[GGA-PBEsol] merenskyite (palladium ditelluride): lattice parameter a = 4.034 Å, c-axis lattice parameter = 5.086 Å, ρ = 8.376 g/cm3, average nearest-neighbor distance ⟨dNN⟩ = 2.697 Å, shortest bond length from Pd to its first coordination sphere = 2.697 Å, maximum first-shell Pd–neighbour separation r_max = 2.697 Å [measured: a = 4.03, c = 5.12 Å (CdI2 type (C6)), density = 8.3 g/cm³ (Cd(OH)2 (C6) type, single crystal, X-ray density)]
[GGA-PBEsol] Zr3Si3N8 (space group #146), ε_biax = -1.2% in the (0001) plane: lattice parameter a = 9.071 Å, c-axis lattice parameter = 6.742 Å, ρ = 4.873 g/cm3, average nearest-neighbor distance ⟨dNN⟩ = 1.808 Å, shortest bond length from Si to its first coordination sphere = 1.714 Å, maximum first-shell Si–neighbour separation r_max = 1.800 Å
[GGA-PBE] GaAl2Sb3 (space group P3m1), -1.2% uniaxial strain along [0001]: lattice parameter a = 4.416 Å, c-axis lattice parameter = 10.64 Å, ρ = 4.519 g/cm3, average nearest-neighbor distance ⟨dNN⟩ = 2.678 Å, shortest bond length from Ga to its first coordination sphere = 2.673 Å, maximum first-shell Ga–neighbour separation r_max = 2.694 Å
[GGA-PBEsol] Sr2HfTiO6 (space group #87): lattice parameter a = 5.600 Å, c-axis lattice parameter = 8.042 Å, ρ = 6.551 g/cm3, average nearest-neighbor distance ⟨dNN⟩ = 2.098 Å, shortest bond length from Hf to its first coordination sphere = 2.057 Å, maximum first-shell Hf–neighbour separation r_max = 2.058 Å
[PBE+U] Gd3SnGe4 (space group #190): lattice parameter a = 7.105 Å, c-axis lattice parameter = 8.626 Å
[PBE+D3(BJ)] TiW2NbS8 (space group #156), ε_biax = +1% in the (0001) plane: lattice parameter a = 3.254 Å, c-axis lattice parameter = 23.79 Å, ρ = 5.824 g/cm3, average nearest-neighbor distance ⟨dNN⟩ = 2.430 Å, shortest bond length from S to its first coordination sphere = 2.407 Å, maximum first-shell S–neighbour separation r_max = 2.459 Å
[PBE+U] BaCr2P2O10 (space group #70): lattice parameter a = 7.407 Å, cell parameter along the b axis = 11.97 Å, c-axis lattice parameter = 16.39 Å
[r²SCAN] LuRu3B2 (space group #191), ε_biax = -3% in the (0001) plane: lattice parameter a = 5.282 Å, c-axis lattice parameter = 3.075 Å, ρ = 11.17 g/cm3, average nearest-neighbor distance ⟨dNN⟩ = 2.313 Å, shortest bond length from Lu to its first coordination sphere = 3.049 Å, maximum first-shell Lu–neighbour separation r_max = 3.075 Å [measured: unstrained LuRu3B2 (hexagonal CeCo3B2 type, P6/mmm): a = 5.454 Å]
[GGA-PBE] Mg6LaAg (space group Amm2), at 1.5 GPa: lattice parameter a = 4.906 Å, cell parameter along the b axis = 6.230 Å, c-axis lattice parameter = 12.44 Å, ρ = 3.428 g/cm3, average nearest-neighbor distance ⟨dNN⟩ = 3.005 Å, ⟨d⟩ from the Ag site to its 10 NNs = 3.082 Å
[GGA-PBEsol] Mn4Pd2AlBi (space group #8) (remark: not the ground state): lattice parameter a = 8.930 Å, cell parameter along the b axis = 3.842 Å, c-axis lattice parameter = 7.792 Å, ρ = 9.171 g/cm3, average nearest-neighbor distance ⟨dNN⟩ = 2.651 Å, cell angle beta (conventional cell) = 115.1 deg
[rVV10] ordered W0.5Mo0.5Te2 (space group #6): lattice parameter a = 6.393 Å, cell parameter along the b axis = 3.556 Å, c-axis lattice parameter = 14.22 Å, ρ = 8.117 g/cm3, average nearest-neighbor distance ⟨dNN⟩ = 2.785 Å, cell angle beta (conventional cell) = 90.06 deg
[GGA-PBE] Mg3SSe2 (space group #156), -1.5% [11-20] uniaxial strain: lattice parameter a = 4.169 Å, c-axis lattice parameter = 10.25 Å, ρ = 2.862 g/cm3, average nearest-neighbor distance ⟨dNN⟩ = 2.521 Å, shortest bond length from Mg to its first coordination sphere = 2.464 Å, maximum first-shell Mg–neighbour separation r_max = 2.592 Å
[GGA-PBE] In2CTe (space group R3m), -2% biaxial strain in the (0001) plane: lattice parameter a = 3.932 Å, c-axis lattice parameter = 22.33 Å, ρ = 6.151 g/cm3, average nearest-neighbor distance ⟨dNN⟩ = 2.380 Å, shortest bond length from In to its first coordination sphere = 2.200 Å, maximum first-shell In–neighbour separation r_max = 2.299 Å
[r²SCAN] PbMg5S3Se3 (space group #8): lattice parameter a = 15.10 Å, cell parameter along the b axis = 4.184 Å, c-axis lattice parameter = 10.10 Å, ρ = 3.511 g/cm3, average nearest-neighbor distance ⟨dNN⟩ = 2.503 Å, cell angle beta (conventional cell) = 101.0 deg
[GGA-PBE] VNbN2 (space group P3m1), at 3 GPa: lattice parameter a = 3.088 Å, c-axis lattice parameter = 5.720 Å, ρ = 6.042 g/cm3, average nearest-neighbor distance ⟨dNN⟩ = 1.900 Å, shortest bond length from Nb to its first coordination sphere = 2.012 Å, maximum first-shell Nb–neighbour separation r_max = 2.114 Å
[GGA-PBEsol] SiC (space group P63mc): lattice parameter a = 3.080 Å, c-axis lattice parameter = 40.31 Å, ρ = 3.216 g/cm3, average nearest-neighbor distance ⟨dNN⟩ = 1.886 Å, shortest bond length from Si to its first coordination sphere = 1.885 Å, maximum first-shell Si–neighbour separation r_max = 1.895 Å [measured: SiC (alpha, wurtzite, P63mc): density = 3.21 g/cm³ (300 K)]
[GGA-PBEsol] InGaPAs (space group #156), under 2 GPa: lattice parameter a = 4.014 Å, c-axis lattice parameter = 6.689 Å, ρ = 5.167 g/cm3, average nearest-neighbor distance ⟨dNN⟩ = 2.447 Å, shortest bond length from P to its first coordination sphere = 2.419 Å, maximum first-shell P–neighbour separation r_max = 2.523 Å
[PBE+D3(BJ)] TaMoS4 (space group #187): lattice parameter a = 3.228 Å, c-axis lattice parameter = 12.01 Å, ρ = 6.208 g/cm3, average nearest-neighbor distance ⟨dNN⟩ = 2.433 Å, shortest bond length from Mo to its first coordination sphere = 2.416 Å, maximum first-shell Mo–neighbour separation r_max = 2.416 Å
[GGA-PBE] HfZrGe2O8 (space group #82): lattice parameter a = 4.911 Å, c-axis lattice parameter = 10.65 Å, ρ = 7.021 g/cm3, average nearest-neighbor distance ⟨dNN⟩ = 1.862 Å, shortest bond length from Hf to its first coordination sphere = 2.144 Å, maximum first-shell Hf–neighbour separation r_max = 2.279 Å
[GGA-PBE] Ni4FeRu3 (space group #166): lattice parameter a = 5.175 Å, c-axis lattice parameter = 12.68 Å, ρ = 10.06 g/cm3, average nearest-neighbor distance ⟨dNN⟩ = 2.587 Å, shortest bond length from Ru to its first coordination sphere = 2.587 Å, maximum first-shell Ru–neighbour separation r_max = 2.588 Å
[GGA-PBEsol] ordered FeAs0.5Sb0.5 (space group #38), ε_biax = +3% in the (001) plane: lattice parameter a = 5.124 Å, cell parameter along the b axis = 11.68 Å, c-axis lattice parameter = 6.186 Å, ρ = 8.297 g/cm3, average nearest-neighbor distance ⟨dNN⟩ = 2.426 Å, shortest bond length from As to its first coordination sphere = 2.345 Å
[PBE+D3(BJ)] TaNb3S4Se4 (space group #156): lattice parameter a = 3.364 Å, c-axis lattice parameter = 24.44 Å, ρ = 6.265 g/cm3, average nearest-neighbor distance ⟨dNN⟩ = 2.518 Å, shortest bond length from Se to its first coordination sphere = 2.582 Å, maximum first-shell Se–neighbour separation r_max = 2.604 Å
[PBE+U] Ba3CrO4F (space group #140): lattice parameter a = 7.228 Å, c-axis lattice parameter = 12.23 Å
[GGA-PBEsol] SnGeSi12 (space group R3m), -0.75% biaxial strain in the (0001) plane: lattice parameter a = 3.873 Å, c-axis lattice parameter = 67.44 Å, ρ = 3.005 g/cm3, average nearest-neighbor distance ⟨dNN⟩ = 2.364 Å, shortest bond length from Sn to its first coordination sphere = 2.492 Å, maximum first-shell Sn–neighbour separation r_max = 2.581 Å
[GGA-PBE] CsP4F13 (space group #82), -0.75% [001] uniaxial strain: lattice parameter a = 9.963 Å, c-axis lattice parameter = 6.837 Å, ρ = 2.465 g/cm3, average nearest-neighbor distance ⟨dNN⟩ = 1.756 Å, shortest bond length from P to its first coordination sphere = 1.610 Å, maximum first-shell P–neighbour separation r_max = 1.647 Å
[rVV10] GeBi3SbTe7 (space group P3m1): lattice parameter a = 4.438 Å, c-axis lattice parameter = 24.17 Å, ρ = 6.906 g/cm3, average nearest-neighbor distance ⟨dNN⟩ = 3.110 Å
[PBE+D3(BJ)] VSn4S9Se (space group #156), ε_biax = +1.2% in the (0001) plane: lattice parameter a = 3.652 Å, c-axis lattice parameter = 28.47 Å, ρ = 4.511 g/cm3, average nearest-neighbor distance ⟨dNN⟩ = 2.556 Å, shortest bond length from V to its first coordination sphere = 2.409 Å, maximum first-shell V–neighbour separation r_max = 2.584 Å
[GGA-PBEsol] ordered W0.5Mo0.5 (space group #65), ε_biax = +0.8% in the (100) plane: lattice parameter a = 3.127 Å, cell parameter along the b axis = 4.483 Å, c-axis lattice parameter = 4.479 Å, ρ = 14.80 g/cm3, average nearest-neighbor distance ⟨dNN⟩ = 2.731 Å, shortest bond length from Mo to its first coordination sphere = 2.731 Å
[GGA-PBE] Sc3Co2Ga2P4 (space group #164): lattice parameter a = 3.895 Å, c-axis lattice parameter = 14.49 Å
[GGA-PBE] PtPdGeSi (space group #31): lattice parameter a = 3.610 Å, cell parameter along the b axis = 5.742 Å, c-axis lattice parameter = 6.155 Å, ρ = 10.47 g/cm3, average nearest-neighbor distance ⟨dNN⟩ = 2.492 Å
[GGA-PBE] Ag9InSnBi (space group P3m1), +1% biaxial strain in the (0001) plane: lattice parameter a = 6.141 Å, c-axis lattice parameter = 7.370 Å, ρ = 9.750 g/cm3, average nearest-neighbor distance ⟨dNN⟩ = 2.983 Å, shortest bond length from Sn to its first coordination sphere = 2.988 Å, maximum first-shell Sn–neighbour separation r_max = 3.072 Å
[GGA-PBE] NiAs-type manganese selenide: lattice parameter a = 3.784 Å, c-axis lattice parameter = 6.156 Å, ρ = 5.826 g/cm3, average nearest-neighbor distance ⟨dNN⟩ = 2.672 Å, shortest bond length from Se to its first coordination sphere = 2.672 Å, maximum first-shell Se–neighbour separation r_max = 2.672 Å [measured: a = 3.87, c = 6.3 Å (NiAs type, powder, 4.2 K, neutron diffraction); MnSe (Fm-3m): density = 5.55 g/cm³ (288 K)]